Computed values

According to PBE, InAlN2 (space group Pna21) has a unit-cell edge length a of 5.760 angstrom, a b of 6.694 angstrom, a c-axis lattice parameter of 5.409 angstrom, a ρ_calc of 5.409 g/cc, an average nearest-neighbor distance of 1.970 angstrom and a shortest interatomic distance d_min of 1.899 angstrom.
At the PBE level, AgCu3O2 (space group R-3m) shows a unit-cell edge length a of 5.707 angstrom, a c-axis lattice parameter of 9.363 angstrom, a ρ_calc of 6.233 g/cc, an average nearest-neighbor distance of 1.919 angstrom and a shortest interatomic distance d_min of 1.844 angstrom.
According to PBEsol, Ga2AlP3 (space group P3m1) has a unit-cell edge length a of 3.853 angstrom, a c-axis lattice parameter of 9.436 angstrom, a ρ_calc of 3.550 g/cc, an average nearest-neighbor distance of 2.357 angstrom and a shortest interatomic distance d_min of 2.353 angstrom.
According to PBEsol, Fe2Ni (space group Cmme) has a unit-cell edge length a of 2.860 angstrom, a b of 3.888 angstrom, a c-axis lattice parameter of 11.70 angstrom, a ρ_calc of 8.700 g/cc, an average nearest-neighbor distance of 2.400 angstrom and a shortest interatomic distance d_min of 2.394 angstrom.
According to PBE+D3(BJ), a Ta dopant on a Mo site (Ta_Mo) (site 2 of 2) in WMoS2Se2 (space group Pm) (site fraction 1/4) has a unit-cell edge length a of 5.598 angstrom, a b of 3.237 angstrom, a c-axis lattice parameter of 12.36 angstrom, a mean distance between the dopant and its 6 nearest neighbours of 2.496 angstrom and an atomic volume change ΔΩ/Ω_0 of 0.409 %.
According to PBE, rock-salt NaCl (space group Fm-3m) has a unit-cell edge length a of 5.708 angstrom, a ρ_calc of 2.087 g/cc, an average nearest-neighbor distance of 2.854 angstrom and an average distance d_avg from Na to the 6 nearest atoms of 2.854 angstrom. Experiment gives it a = 5.63 Å (NaCl type, 298 K) and a density of 2.2 g/cm³ (rocksalt, 298 K).
At the LDA level, B2NP (space group R3m) shows a unit-cell edge length a of 2.876 angstrom, a c-axis lattice parameter of 14.34 angstrom, a ρ_calc of 3.231 g/cc, an average nearest-neighbor distance of 1.673 angstrom and a shortest interatomic distance d_min of 1.564 angstrom.
At the PBE level, LaCuOS (space group P4/nmm) shows a unit-cell edge length a of 3.996 angstrom and a c-axis lattice parameter of 8.554 angstrom. Measurements on it find a = 3.993, c = 8.553 Å (ZrCuSiAs type).
According to PBE, a (100) film of TaMo (about 10 Å thick) has a unit-cell edge length a of 4.482 angstrom, a b of 4.661 angstrom, an average nearest-neighbor distance of 2.696 angstrom and a thickness d from the bottommost to the topmost atom of 7.929 angstrom.
At the r2SCAN level, RuIrO4 (space group Cmmm) shows a unit-cell edge length a of 6.349 angstrom, a b of 6.360 angstrom, a c-axis lattice parameter of 3.148 angstrom, a ρ_calc of 9.335 g/cc, an average nearest-neighbor distance of 1.953 angstrom and a shortest interatomic distance d_min of 1.939 angstrom.
According to PBEsol, K3Li3PAs (space group R3m) has a unit-cell edge length a of 5.855 angstrom and a c-axis lattice parameter of 21.69 angstrom.
At the r2SCAN level, Zr substituting for Nb (next to 4 C and 1 N) in Nb2Cr2CN (space group P4mm) (1 in 8) shows a unit-cell edge length a of 3.069 angstrom, a c-axis lattice parameter of 7.281 angstrom, a mean distance between the dopant and its 5 nearest neighbours of 2.222 angstrom and an atomic volume change ΔΩ/Ω_0 of 1.270 %.